| Crystal | System | Functional | Result |
|---|---|---|---|
| encounter complex in the gas-phase silyl-transfer reaction between CuI and SiHCl<sub>3</sub> yielding Cu(SiCl<sub>3</sub>) and HI | spin singlet | ωB97X-D3(BJ) | Cu-I distance (bond that the reaction breaks) 2.37 Å; Cu-I Mayer bond order (bond that the reaction breaks) 1.05; H-Si distance (bond that the reaction breaks) 1.46 Å; H-Si Mayer bond order (bond that the reaction breaks) 0.95; Cu-Si distance (bond that the reaction forms) 2.96 Å; Cu-Si Mayer bond order (bond that the reaction forms) 0.07 |
| gas-phase ligand-exchange reaction Cu(acac)2 + SiH<sub>2</sub>I<sub>2</sub> → Cu(acac)I + SiH<sub>2</sub>IOC(CH<sub>3</sub>)(CHC(CH<sub>3</sub>)(O)) | acac: acetylacetonate | ωB97X-D3(BJ) | Cu-I distance (new bond in the first product) 2.40 Å; Cu-I Mayer bond order (new bond in the first product) 1.16; Hirshfeld charge on the Cu in the first product 0.54 e; Si-O distance (new bond in the second product) 1.72 Å; Si-O Mayer bond order (new bond in the second product) 1.44; Hirshfeld charge on the Si in the second product 0.33 e |